Q: What does PET-MAD-S 1.6 (machine-learned potential) give for Nb3VO8F4 (Pmm2)?
A: The V/N is 15 A^3/atom.

Task: estimate the GGA-PBEsol result for rhombohedral Al4 Cu1 Gd1 Ge2 (R-3m).
Answer: V/N 19 A^3/atom